When a neutral Cu_Al center (next to 8 Cu and 4 Ni) in NiCu5Al2 [P4/mmm, tetragonal] (32-atom supercell, referenced to the pure elements) is calculated with r2SCAN+rVV10, the defect formation enthalpy ΔHf is 1.3 eV.
When a neutral H_i center in SrRuCoO6 [P312, trigonal] (27-atom supercell, referenced to the pure elements) is calculated with r²SCAN, the defect formation enthalpy ΔHf is -1.3 eV.
When a neutral Sc_Ga center in ordered ScIn0.8Ga0.2 [P4/mmm, tetragonal] (40-atom supercell, referenced to the pure elements) is calculated with r2SCAN+SOC (remark: doubtful: it includes the strain energy of another functional's geometry), the defect formation enthalpy ΔHf is 1.6 eV.
We ran r²SCAN on a neutral In_Al center (site 2 of 2) in ordered In0.5Al0.5N [Pmn2_1, orthorhombic] (32-atom supercell, referenced to the pure elements) and found that its defect formation enthalpy ΔHf is 3.0 eV.
We ran PET-OMat-S (machine-learned potential) on a neutral V_Zr center in ZrMn2B2 [I4/mmm, tetragonal] (25-atom supercell, referenced to the pure elements) and found that its defect formation enthalpy ΔHf is 5.3 eV.
When a neutral C_i center in RuCu2Al3 [P4/mmm, tetragonal] (24-atom supercell, referenced to the pure elements) is calculated with PBEsol, the defect formation enthalpy ΔHf is 2.8 eV.
We ran r²SCAN on a neutral Ga_i center in ordered In0.375Ga0.625P [Cm, monoclinic] (48-atom supercell, referenced to the pure elements) and found that its defect formation enthalpy ΔHf is 3.6 eV.
When a neutral Sb_Ga center (3-fold site) in Ga2B5P6Sb [R3m, rhombohedral] (42-atom supercell, referenced to the pure elements) is calculated with LDA (remark: doubtful: it includes the strain energy of another functional's geometry), the defect formation enthalpy ΔHf is 2.8 eV.